Calculated properties

glassy (SnO$_2$)$_{0.51}$(ZnO)$_{0.49}$ by r2SCAN+rVV10 (remark: a learned potential made the glass) → gravimetric density 6.229 g cm⁻³, Young's modulus E 118 GPa, average cation coordination 5.15, average distance between bonded atoms 2.038 Å, energy of formation from the elements -1.69 eV atom⁻¹
glassy Ge$_{34}$Sb$_{30}$Te$_{36}$ by r2SCAN+rVV10 (remark: a learned potential made the glass) → gravimetric density 5.694 g cm⁻³, Young's modulus E 30.9 GPa, mean number of nearest neighbours 3.09, average distance between bonded atoms 2.734 Å, energy of formation from the elements 0.0888 eV atom⁻¹
amorphous Co68P21B11 by r2SCAN meta-GGA (remark: a learned potential made the glass) → gravimetric density 7.684 g cm⁻³, mean number of nearest neighbours 11.4, average distance between bonded atoms 2.408 Å, energy of formation from the elements -0.145 eV atom⁻¹
glassy Ge$_{28}$As$_{28}$Te$_{23}$Se$_{21}$ by r2SCAN+rVV10 (remark: a learned potential made the glass) → gravimetric density 4.962 g cm⁻³, Young's modulus E 24.6 GPa, mean number of nearest neighbours 2.83, average distance between bonded atoms 2.520 Å, energy of formation from the elements -0.00129 eV atom⁻¹
glassy (La$_2$O$_3$)$_{0.417}$(ZrO$_2$)$_{0.485}$(Ta$_2$O$_5$)$_{0.098}$ by r2SCAN+rVV10 (remark: a learned potential made the glass) → gravimetric density 6.326 g cm⁻³, Young's modulus E 99.3 GPa, average cation coordination 6.62, average distance between bonded atoms 2.322 Å, energy of formation from the elements -3.65 eV atom⁻¹
glassy (SiO$_2$)$_{0.585}$(Al$_2$O$_3$)$_{0.17}$(ZrO$_2$)$_{0.246}$ by r2SCAN+rVV10 (remark: a learned potential made the glass) → gravimetric density 3.162 g cm⁻³, Young's modulus E 90.4 GPa, average cation coordination 4.47, average distance between bonded atoms 1.806 Å, energy of formation from the elements -3.15 eV atom⁻¹
amorphous Y46Zr30Ta24 oxide by r2SCAN+rVV10 (remark: a learned potential made the glass) → gravimetric density 6.058 g cm⁻³, Young's modulus E 116 GPa, average cation coordination 6.41, average distance between bonded atoms 2.183 Å, energy of formation from the elements -3.60 eV atom⁻¹
glassy SiO$_{1.455}$N$_{0.364}$ by a learned potential → specific mass 2.425 g cm⁻³, atom density 72.92 atoms/nm³, mean coordination of the cations 3.992